| crystal | symmetry | case | method | remark | result |
|---|---|---|---|---|---|
| zinc-blende SiGe | F-43m | P on Si's site next to a vacancy of Ge, an ordered alloy, net spin 0 μB at charge -1 and 1 μB at charge -2 | r²SCAN | the same atoms are lower as another defect; one charge would lose its carrier to a band; such energies were too low in their lab check | E_opt (vertical), electron photoionization to the conduction band from charge -2 0.08 eV; vertical emission energy for radiative hole capture at charge state -2 0.70 eV |
| C dangling bond (backed by three Si, a C adatom over a second-layer C) with added SH near the interface of SiO2 on the polar faces of 4H-SiC | - | 0.4 Å into the amorphous SiO2 from interface 1, the Si face, (0001), of 4H-SiC against SiO2 | HISS | one site in one model; the site was built around H, so may be tight; a lower structure may be missing; a nearby site is lower; a lower state of another sort isn't counted; its depth differs with its charge; not checked against measurements | binding energy (positive if bound) relative to a free SH radical, charge 0 before and after 2.36 eV; binding energy (positive if bound) relative to a free SH radical (Fermi level at the CBM of 4H-SiC) 2.36 eV |
| the first transition state in the aqueous cleavage of the Si-O bond of Si(CH3)(OH)2-OSiH3 (a cluster model of a low-k organosilicate) by water | - | 4 further explicit waters, in pure water, associative path; at this point: Si-O forms and 2 H transfers | B3LYP-D4/C-PCM | - | distance between the central Si and the leaving O 1.781 angstrom; imag. freq. (abs. value) 643 1/cm; length of the forming Si–O bond 1.831 angstrom; angle between the forming bond and the leaving-group bond 171 deg |
| the reaction Me-amd* + NH3* → HMe-amd* + NH2* on Co(0001) | - | HMe-amd: N,N'-dimethylacetamidine, Me-amd: N,N'-dimethylacetamidinate | rev-vdW-DF2 | this method missed its lab check | activation energy relative to the separately adsorbed reactants 0.87 eV |
| formation of SiH* and hfac* from SiHOC(CF3)(CHC(CF3)(O))* on the (100) facet of Rh | - | hfac: hexafluoroacetylacetonate | RPBE//rev-vdW-DF2 | not checked against measurements | ΔE of reaction with adsorbates at infinite separation -0.59 eV |
| hydroxylated (001) face of monoclinic-phase ZrO2 bearing 7.5 bridging OH groups per square nanometer | - | N atom (in C9H24N3Zr; bonded to 2 C and Zr; one of 2 alike) of the adsorbed product of the step O-H* + Zr(NEtMe)4 → O-Zr(NEtMe)3* + HNEtMe, coverage 0.93 per nm² | PBEsol ΔSCF on r²SCAN+rVV10 geometries | its lab check passed, but had no case like this; the product may have lower forms | N 1s binding energy (referenced to the vacuum level of the adsorbate-free surface, calibrated to one measured line) 402.45 eV |
| NbC | Fm-3m | interstitial O, another low site, O takes a site of C and pushes that atom out, O next to 6 Nb and 1 C, host C displaced off the lattice sites, 0.36 Å from the nearest ideal C site | r²SCAN | not checked against measurements | ZPE-uncorrected site energy measured from the r2SCAN-preferred oxygen site (coordination of 6 Nb and 1 C, host carbon displaced off the lattice sites) 0.08 eV |
| ZrO2:(Ge,Ce) in the polar Pca2₁ phase, on 6.25% and 6.25% of cation sites respectively | - | stress-free, one quasi-random Zr28Ge2Ce2O64 cell, single domain, axis 1 the long one and 3 along the polarization as counted from fluorite | LDA | not checked against measurements | piezoelectric stress coefficient e33 -3.02 C m⁻²; piezoelectric stress coefficient e31 -0.62 C m⁻²; piezoelectric stress coefficient e32 -2.62 C m⁻²; piezoelectric stress coefficient e15 -0.18 C m⁻²; piezoelectric stress coefficient e24 1.36 C m⁻² |
| wurtzite GaN | P63mc | Sc on Ga's site next to Si on Ga's site, charge +1, C1 symmetry, local vibrational mode: the highest of 7, mainly a stretch of N-Si | RPBE at r²SCAN's lattice | - | ω_harm 810 1/cm |
| clean C54 TiSi2(001) surface | - | F atom (bonded to Ti of the surface) of reacted TaF5 (split into F4Ta (on Si and Ti) and F (on Ti)), coverage 0.64 per nm² | PBEsol ΔSCF on r²SCAN+rVV10 geometries | not checked against measurements; the thin slab distorts; the surface is metastable, as it has a lower form; other products may be lower | ΔE_B(F 1s) + Φ(adsorbate-free surface), relative to the average over 5 F bonded to Ta in gaseous TaF5 -5.51 eV |
| amorphous HfO2 with 6.7 F atoms/nm² | - | F atom (bonded to 2 Hf of the surface) of reacted XeF2 (split into Xe (with no bond to the surface) and 2 × F (on Hf)), coverage 0.84 per nm² | r²SCAN on r²SCAN+rVV10 geometries | one small patch, and a learned potential made the glass; the surface is metastable, as it has a lower form; other products may be lower | ground-state Bader charge of F -0.76 e; Bader charge on F in the core-hole state, including the charge of the hole -0.01 e; Bader electrons gained by the adsorbate upon core-hole creation (overestimates the charge transfer) 0.23 |
| clean InAs(110) slab | - | band of the antisymmetric deformation of CH3 bonded to N (3 modes per cell) at the reacting site after the step SiMe3(NMe2) → SiMe3* + NMe2*, 1.6 nm² cell | GGA-PBEsol | not checked against measurements; the product may have lower forms | infrared intensity I_⊥ (per cell, field perpendicular to the surface plane) 3.5 km/mol |
| the reaction HCl* → Cl* + H* on Si-terminated MnP-type RhSi(011) (axes b < a < c) precovered with 8.8 Cl per nm² | - | 1.58 nm² cell | harmonic transition-state theory on optB88-vdW//rev-vdW-DF2 | the same calculation in rev-vdW-DF2 missed its lab check on clean surfaces' barriers; the saddle has no imaginary mode on a rigid slab | base-10 logarithm of the forward reaction rate constant in s⁻¹ at 200 °C 7.0; base-10 logarithm of the forward reaction rate constant in s⁻¹ at 300 °C 8.0; base-10 logarithm of the forward reaction rate constant in s⁻¹ at 400 °C 8.7; log10 of the reverse rate constant in s⁻¹ at 300 °C, per site at unit coverages 3.3 |
| subsurface F_i at the Al-terminated γ-TiAl(110) surface | - | indices of the four-atom cell, the most weakly bound atom of an adsorbed layer of 4.4 F atoms/nm² (3 per cell), with the others left on the surface, most stable site 2.15 to 5 Å deep | r²SCAN+rVV10 on rescaled rev-vdW-DF2 geometries | the same calculation in rev-vdW-DF2 missed its lab check on pure metals; the slab may have a lower magnetic state | energy with respect to surface-adsorbed F 2.63 eV |
| rutile GeO2 | P4_2/mnm, no. 136 | H interstitial defect, charge +1 | r²SCAN + T-matrix | not checked against measurements; the defect's scattering is probably a little low; a charged defect's resonance can depend on the cell's size | lowest resonant phonon-scattering frequency, sharp or broad, from the scattering phase shifts 9.4 THz |
| tetragonal PbZr0.5Ti0.5O3(001) thin film (space group P4mm) with iridium (001) top and bottom electrodes shorted together | - | 16 cation planes thick, ending in (Zr,Ti)O2 below and PbO above, ordered alloy, fcc Ir strained to fit the film, abrupt single-domain model, polarized toward the top interface | LDA on r²SCAN+rVV10 geometries | the same calculation in HSE06 missed its lab check | electron barrier height for polarization directed away from the interface 0.92 eV; electron SBH at the interface on the head side of the polarization vector 1.11 eV; E_F − E_V at the interface that the polarisation points away from 1.41 eV; p-type Schottky barrier with polarisation pointing towards the interface 1.22 eV |
| zinc-blende ZnS | F-43m, no. 216 | Ag at the Zn position, with the pure elements as reservoirs | HSE06 | a lower state may be missing; not checked against measurements | defect formation enthalpy with the Fermi energy at midgap 2.03 eV; stable charge state q at midgap E_F -1 e; formation energy (charge +1, Fermi level at VBM) 2.96 eV; formation energy (charge 0, Fermi level at VBM) 3.05 eV; formation energy (charge -1, Fermi level at VBM) 3.72 eV |
| C | Fd-3m, no. 227 | H interstitial at the (111) ISF, charge +1, relative to its lowest site in the bulk | HSE06 on r²SCAN geometries (VASP) | not checked against measurements; a relaxation didn't converge | site energy at 1.0 Å from the fault center with 2 C neighbors -0.187 eV |
| hydroxylated α-Al2O3(0001), with 15.3 bridging OH per nm² | - | Si atom (in a molecule with no bond to the surface; bonded to H and 3 N) of intact adsorbed SiH(NMe2)3, coverage 0.73 per nm² | r²SCAN ΔSCF on r²SCAN+rVV10 geometries | its lab check passed, but had no case like this | Si 2p3/2 binding energy (referenced to the vacuum level of the adsorbate-free surface, calibrated to one measured line) 105.35 eV |
| bixbyite (Ia-3) Y2O3 with a hydroxylated (111) face carrying bridging OH at an areal density of 3.1 nm⁻² | - | C atom (in C2H5Zn; bonded to 2 H, C and Zn) of the adsorbed product of the step O-H* + ZnEt2 → O-ZnEt* + C2H6, coverage 0.52 per nm² | r²SCAN on r²SCAN+rVV10 geometries | the product may have lower forms | ground-state Bader charge of C -0.26 e; Bader charge on C in the core-hole state, including the charge of the hole -1.11 e; Bader electrons gained by the adsorbate upon core-hole creation (overestimates the charge transfer) 0.21 |
| amorphous In-Ga-Zn oxide (In:Ga:Zn = 1:3:6) | - | hydroxyl's O at interstitial H (charge +1) | LAK on r²SCAN geometries | such values missed their lab check; a learned potential made the glass; some sites aren't minima in HSE06; some sites include a lasting rearrangement of the glass | site-averaged magnitude of C_Q for ¹⁷O (31 sites) 5.53 MHz; smallest absolute ¹⁷O quadrupole coupling constant C_Q among 31 sites 3.03 MHz; max abs(C_Q) of ¹⁷O over 31 sites 7.47 MHz; ¹⁷O C_Q magnitude std. dev. (1σ, 31 sites) 1.18 MHz; absolute value of C_Q(¹⁷O), averaged over the 7 sites with 1 Ga + 1 Zn coordination 6.19 MHz; absolute value of C_Q(¹⁷O), averaged over the 3 sites with 1 Ga + 2 Zn coordination 5.71 MHz |
| H loss from AlH(CH3)2* to give Al(CH3)2* and H* on the Al-terminated (110) facet of Al3Ti already carrying 6.4 I adatoms per nm² | - | 1.4 nm² cell | optB88-vdW//rev-vdW-DF2 | the same calculation in rev-vdW-DF2 missed its lab check on clean surfaces' barriers; the layer has a lower arrangement that the search missed; the barrier may be far too high, as the path may not begin at the reactant's lowest pose; counts from the reactant's rearranged layer; the top may be too high, as its layer is in a higher form than the reactant's; it binds differently on the clean surface | transition-state destabilisation relative to the clean surface, both energies referenced to the gas (positive = less stable) 0.44 eV |
| β-ZrF4(100) decorated with a single ZrF4 unit | - | ligand transfer F* + Si(CH3)4 → CH3* + SiF(CH3)3, which hands CH3 to the added Zr atom (originally bonded to 6 F), 1.54 nm² cell | r²SCAN+rVV10 | this method missed its lab check on barriers; a lower path may exist | activation barrier relative to the adsorbed state 1.53 eV; relative energy of the transition state, with the separated reactants as zero 1.07 eV; reverse activation energy from the adsorbed products 1.20 eV; overall energy barrier, desorption included (largest energy rise from any state to any later state) 1.53 eV |
| AlNi | Pm-3m, no. 221 | Ir diffusing by the vacancy mechanism, on Ni's site, paired with a vacancy of Ni | PBEsol on r²SCAN geometries | not checked against measurements; activation energies built on it missed their lab check | migration barrier in all three dimensions 3.35 eV; highest saddle-point energy for solute jumps, relative to the most stable solute–vacancy pair 3.35 eV |
| indium zinc oxide (amorphous, 2 In per 1 Zn) | - | In atom (bonded to 6 O at 2.13 to 2.25 Å), defect-free, quenched sample 8 | LAK on r²SCAN geometries | such values missed their lab check, which had only other elements; a learned potential made the glass; the sign means little, as η is near 1 | ¹¹⁵In quadrupolar coupling constant C_Q 151 MHz |
| SiClCH2CHCH2* dissociation to SiCH2CHCH2* + Cl* on the CoSi2(110) surface exposing both Co and Si | - | - | rev-vdW-DF2 | not checked against measurements; the surface itself rearranges | ΔE of reaction with adsorbates at infinite separation 0.27 eV |
| Al-As hydrolysis step in acidic wet etching of AlAs (modeled by the Al(OH)2(H2O)-AsH2 cluster) with aqueous H3O⁺ | - | 3 further explicit waters, etchant at 1 mol/L, hydrolysis | r²SCAN-D4/SMD//B3LYP-D4 | this method missed its lab check; the metal has fewer neighbors than in many solids, so may react far more easily than its film; the metal may hold too few waters; ωB97M-V's barriers on metals are below measured ones | effective activation Gibbs energy at 25 °C (maximum rise above the lowest preceding minimum, reactants included) 46.0 kJ mol⁻¹; log10 of the pseudo-first-order Eyring rate constant per bond in s⁻¹ at 25 °C and 1 mol/L etchant 4.7 |
| α-cristobalite SiO2(101) with 4.9 single silanols per nm² | - | band of the Si-O stretch of OH bonded to Hf and Si (mixed with the torsion of OH bonded to Si; 2 modes per cell) at the reacting site before the step Hf-O-H* + SiH(NMe2)3 → Hf-O-SiH(NMe2)2* + HNMe2 (earlier: HfCl4 binds at O-H and loses Cl as HCl, then H2O replaces the grafted group's Cl with OH, releasing HCl (three times)), 1.6 nm² cell | r²SCAN+rVV10 | such values missed their lab check in r2SCAN+rVV10 | lower end of the band's harmonic frequency range 839 1/cm; max. harmonic freq. in the band 857 1/cm; band position in the harmonic approximation with the electric vector perpendicular to the surface 856 1/cm; harmonic wavenumber for an electric field parallel to the surface 841 1/cm |
| gas-phase reaction Co(CO)3(NO) → Co(CO)3 + NO | - | - | CCSD(T)//PBE0-D3(BJ) | not checked against measurements; a large T1 diagnostic; the program warned about an electronic state | reaction enthalpy at 298 K 246.4 kJ mol⁻¹ |
| non-crystalline In–Ga–Zn oxide with [In]:[Ga]:[Zn] = 2:3:1 | - | O atom (bonded to 1 In and 2 Ga; 3.27 Å from the defect) at an O vacancy (charge 0; the missing O was bonded to 1 In and 2 Ga; nearest metals Ga at 1.5 Å, In at 1.9 Å, Ga at 2.4 Å, Ga at 3.3 Å and Ga at 3.7 Å) | LAK on r²SCAN geometries | such values missed their lab check; a learned potential made the glass | ¹⁷O quadrupolar coupling constant C_Q 2.19 MHz |
| indium gallium oxide (amorphous, 1 In per 2 Ga) | - | O atom (bonded to 3 Ga; to 1 In and 3 Ga without the defect; 2.59 Å from the defect) at an O vacancy holding one H (charge -1; as H on metal; the missing O was bonded to 2 In and 1 Ga; nearest metals In at 1.6 Å, Ga at 1.8 Å, In at 2.5 Å, Ga at 3.1 Å and Ga at 3.3 Å) | r²SCAN | not checked against measurements; a learned potential made the glass; metals trap two of the electrons, and in HSE06 such forms are almost never as stable as charge +1; without the cell's charged background, about 0.2 eV higher per unit of positive charge; with the core hole its sign may differ | O 1s binding energy shift without final-state effects, relative to the O average in the defect-free film 0.45 eV; initial-state contribution to the O 1s binding energy shift, referenced to the same atom with no defect present -0.26 eV |
| Hf0.5Zr0.5O2:(Al,P) in the polar Pca2₁ phase, on 6.25% and 6.25% of cation sites respectively | - | stress-free, one quasi-random Hf14Zr14Al2P2O64 cell, single domain, axis 1 the long one and 3 along the polarization as counted from fluorite | GGA-PBEsol | not checked against measurements; functionals disagree widely | d33,f (clamped film, along c) -1.79 pm/V |